Simulation summary

- Te(101̄0)/hexagonal CdSe(112̄0) stack: r²SCAN+rVV10 work of interfacial separation 0.216 J m⁻², minimum distance across the interface d_min 3.25 Å, potential step due to the interface dipole -0.180 eV
- orthorhombic La₂ZrO₅ (#62): GGA-PBEsol atomic volume 15.3 Å3/atom
- GaAs(110)/KLaS₂(101̄4) stack: r²SCAN+rVV10 work of interfacial separation 0.439 J m⁻², minimum distance across the interface d_min 2.38 Å, potential step due to the interface dipole 1.38 eV
- hexagonal GaN(101̄0)/Ba₄As₂O(001) stack: r²SCAN+rVV10 with HSE06 band edges hole barrier from GaN into Ba₄As₂O -1.03 eV, electron barrier from Ba₄As₂O into GaN 1.03 eV